LDA predicts that a sheet of Cu2STe (space group P4mm) (2 layers) (remark: doubtful) has a WF of 6.16 eV.
LDA predicts that the (11-20) surface of AuSn2Sb (space group R-3m) (8.4 Å film) has a WF of 4.48 eV.
optB88-vdW predicts that a (001)-oriented Mo2WNbC2 surface (space group P21) (18.2 Å film) has a WF of 4.13 eV.
LDA predicts that a sheet of NbTe2 (space group P-6m2) (1 layer) has a WF of 5.34 eV.
r²SCAN+rVV10 predicts that a (0001)-oriented Ni2Fe2Mn surface (space group R-3m) (4.0 Å film) has a WF of 3.67 eV.
PBEsol gives a (101)-oriented Nb3B2 surface (space group P4/mbm) (8.7 Å film) a WF of 3.84 eV. Experimentally, Nb3B2 (P4/mbm) has a work function of 3.37 eV (298 K).
LDA predicts that a (010)-oriented AgAuCa4N2 surface (space group Amm2) (8.8 Å film) has a WF of 2.47 eV.
vdW-DF gives a (11-20)-oriented NiF3 surface (space group R-3) (9.6 Å film) a WF of 8.28 eV.
HSE12s gives a (100)-oriented Ti3CN2 surface (space group P4/nmm) (6.0 Å film) a WF of 3.34 eV.
HSE06 gives a (110)-oriented PdRuSc2 surface (space group P4/mmm) (6.8 Å film) a WF of 3.99 eV.
BLYP predicts that a (10-10)-oriented Mg2BaLi2Si2 surface (space group R-3m) (6.5 Å film) has a WF of 2.21 eV.
r²SCAN+SOC predicts that the (110) surface of Heusler ScPd2Al (space group Fm-3m) (11.1 Å film) has a WF of 3.95 eV.